Task: estimate the optB88-vdW result for a sheet of WMoTe4 (space group Pmmn) (2 layers).
Answer: electron affinity 3.34 eV

Task: estimate the r²SCAN result for a two-dimensional crystal of ordered W<sub>0.5</sub>Mo<sub>0.5</sub>O<sub>3</sub> (space group #38) (1-layer) (remark: doubtful).
Answer: ionization potential 8.35 eV

Q: What does HSE give for a two-dimensional crystal of PbBr<sub>2</sub> (space group #64) (4-layer)?
A: The ionization potential is 7.48 eV.

Task: estimate the GGA-PBEsol result for the neutral point defect Vac<sub>O</sub> (site 1 of 9) in Ba<sub>2</sub>SrTi<sub>3</sub>O<sub>9</sub> (space group #6) (30-site supercell) (remark: doubtful: differences from other cells or methods may come from unequal k-meshes, smearings or other settings).
Answer: largest spin moment on one atom 0.000 μB

Q: What does GGA-PBE give for a neutral H interstitial in MoRuP (space group P31m) (27-atom cell, from the pure elements)?
A: The formation energy is 0.62 eV.

Task: estimate the GGA-PBE result for the (11-20) surface of CdZnO2 (space group R3m) (3.4 Å film).
Answer: mean distance to the nearest neighbour 1.919 Å, distance between the film's outermost nuclei 1.936 Å and shortest distance between two atoms 1.843 Å

Q: What does GGA-PBE give for the neutral point defect Vac<sub>Ge</sub> in ordered TiSi<sub>0.5</sub>Ge<sub>0.5</sub> (space group #47) (32-atom host supercell, chemical potentials taken from the elemental phases)?
A: The formation energy is 2.01 eV.

Q: What does GGA-PBE give for the (10-10) face of ordered Ge<sub>0.75</sub>Si<sub>0.25</sub> (space group #186) (H-passivated thin film, t = 13.7 Å) (remark: doubtful: it includes the strain energy of another functional's geometry)?
A: The surface energy relative to the bulk and H2 molecules is 0.277 J/m².

Q: What does PBE0 give for Ba<sub>2</sub>SnTiO<sub>6</sub> (space group #225)?
A: The calculated widest gap near the Fermi level is 4.943 eV and the calculated gap between filled and empty levels is 4.943 eV.

Q: What does GGA-PBEsol give for Y<sub>2</sub>ScIn<sub>3</sub>N<sub>6</sub> (space group #5)?
A: The static dielectric constant is 47.2.

Q: What does r²SCAN+rVV10 give for a film with its surfaces parallel to the (10-10) planes of NiAs (roughly 9 Å in thickness, outermost As sites occupied by Bi)?
A: The density of states within about 0.2 eV of the Fermi level is 0.684 states/eV per atom.

Q: What does AM05 give for the neutral point defect Vac<sub>N</sub> in Ge<sub>3</sub>N<sub>4</sub> (space group #220) (28-site supercell)?
A: The net spin moment of the cell is 0.917 μB and the largest spin moment on one atom is 0.145 μB.